Calculations on the (1 1 0) facet of GaGe$_{2}$Sb (I$\bar{4}$2d, #122) (6.3 Å thick film) with HSE06 (remark: doubtful) yield an average DOS within approximately ±0.2 eV of the Fermi level of 0.170 states/eV per atom.